First-principles data

DFT-PBEsol gives Sc2Co3Sn2 in R3m an E_form of -0.5 eV atom⁻¹.